Calculated properties

bare Pt(111), Cl atom (bonded to 3 Pt of the surface) of the adsorbed product of the step WCl5 → WCl4* + Cl*, coverage 0.94 per nm² by PBEsol ΔSCF on r²SCAN+rVV10 geometries (remark: not checked against measurements; the program warned about the relaxation's electronic state; the product may have lower forms) → BE(Cl 2p3/2) + Φ(adsorbate-free surface) − BE(Cl 2p3/2, Cl bonded to H in HCl gas) -2.99 eV
diamond cubic Si, substitutional cadmium (Cd<sub>Si</sub>), net spin moment: 1 μB for charge -1, 0 μB for charge -2 by DD-r²SCAN + one-dimensional multiphonon theory with HSE06 coupling (remark: the carrier changes its orbital on the way; such values missed their lab check badly, and real capture can be far faster) → electron capture cross-section σ<sub>n</sub> at room temperature via direct multiphonon emission, defect charge q = -1 before capture 1.8e-18 cm²
amorphous SiO2 with 4.1 OH per nm², C atom (in C7H11NZr; bonded to 3 H and N; one of 2 alike) of the adsorbed product of the step O-H* + O-Zr(C5H5)(NMe2)2* → (O)2Zr(C5H5)(NMe2)* + HNMe2 (earlier: ZrCp(NMe2)3 binds at O-H and loses NMe2 as HNMe2), coverage 0.69 per nm² by HSE06 ΔSCF on r²SCAN+rVV10 geometries (remark: not checked against measurements; one small patch, and a learned potential made the glass; the surface is metastable, as it has a lower form; the product may have lower forms) → XPS chemical shift of C 1s relative to carbon bonded to 3 H and N in gaseous cyclopentadienyl tris(dimethylamino)zirconium 0.52 eV
I-adsorbed Al(100) (θ = 3.1 I/nm², initially adsorbate-free surface), reaction 1/2 I2(g) → I(surface), 1.27 nm² surface cell by rev-vdW-DF2//r²SCAN+rVV10 (remark: r2SCAN+rVV10 missed its lab check; a rebuilt layer, which a real surface needn't reach) → mean differential reaction energy over the range from zero to this coverage -1.42 eV, average reaction energy from 0.8 per nm² to this coverage -1.45 eV
silicon adatom on free-standing single-layer 1T-HfS<sub>2</sub> by DFT-HSE06 → favored charge state with the Fermi energy at the gap centre 2 e, highest thermodynamically stable charge state 2 e, minimum stable defect charge q<sub>min</sub> 0.00 e
amorphous indium-gallium oxide (2:1 In:Ga), In atom (bonded to 6 O at 2.13 to 2.25 Å) (the higher in coupling of 2 such), sample 4, generated by quenching, no defect introduced by LAK on r²SCAN geometries (remark: such values missed their lab check, which had only other elements; a learned potential made the glass; the sign means little, as η is near 1) → nuclear quadrupole interaction constant C_Q(¹¹⁵In) 59 MHz
5-atom Zn cluster on the bare GaAs(110) surface, lowest-energy 3D or upright configuration by r²SCAN+rVV10 → minimum Zn-Zn interatomic distance in the cluster 2.50 Å, shortest distance to a surface Ga atom 2.45 Å, q<sub>B</sub>(cluster) 0.89 e, sum of the Hirshfeld spin moments of the cluster atoms 0.0 Bohr magnetons, adhesion energy relative to the free cluster frozen in its supported geometry (positive = bound) 4.62 eV
adsorbed SiH<sub>2</sub>Cl<sub>2</sub> on clean GaSb(110), 0.63 intact molecules per nm² by RPBE-D3//r²SCAN+rVV10 (remark: the same calculation in r2SCAN+rVV10 missed its lab check; at best metastable, as a reacted form is lower in r2SCAN+rVV10) → adsorption energy (negative if bound) -0.39 eV
hydroxylated rutile SnO2(110), with 4.7 terminal OH and 4.7 bridging OH per nm², O atom (in C2H6GaO; bonded to H and Ga; accepting an H bond from O, donating an H bond to O) of the adsorbed product of the step O-GaEt2* + H2O → O-GaEt(OH)* + C2H6 (earlier: GaEt3 binds at O-H and loses Et as C2H6), coverage 0.78 per nm² by r²SCAN on r²SCAN+rVV10 geometries (remark: the product may have lower forms) → ground-state Bader charge of O -1.31 e, Bader atomic charge q(O) in the core-hole final state, hole charge counted -0.79 e, increase in the adsorbate's Bader electron population with the core hole (an overestimate of the charge transfer) 0.26
amorphous CaMgSi2O6, reaction Si-O + HF → Si-F + H-O of one molecule with one Si-O bond, at one 1.62 Å bond picked for a low transition state, with the attacked Si bonded to 4 O, and the leaving O to 1 Si and 2 Mg at angles of 110° and 120° to the bond by rev-vdW-DF2 on r²SCAN+rVV10 geometries (remark: barely checked against measurements; a learned potential made the glass; other bonds change too; probably about 0.2 eV too low, to judge by coupled cluster on molecules; the search is unsure in glasses with a metal; the highest of 2 saddles; includes the molecule's move from another atom, where it may react more easily; the attacked bond doesn't fully break) → barrier height from the molecule's lowest-energy configuration adjacent to the bond 0.10 eV
normal spinel MgAl<sub>2</sub>O<sub>4</sub>, silicon interstitial (Si<sub>i</sub>), at the chemical-potential limit giving the lowest formation energy, Δμ(Si) = 0 eV (elemental reference) by r²SCAN with HSE06 band edges (remark: a lower state may be missing; an unsure finite-size correction; not checked against measurements) → formation energy at the VBM for charge state +3 -5.12 eV
CuAu-I ordered In<sub>0.5</sub>Ga<sub>0.5</sub>As [P-4m2], sulfur-beryllium pair (S<sub>As</sub>–Be<sub>Ga</sub>), ordered model with (001) planes alternately In and Ga (mostly random in practice), defect charge 0, symmetry Cs by HSE06 at r²SCAN's lattice → Be-S bond distance at the defect in the 64-site cell with one k-point 2.321 Å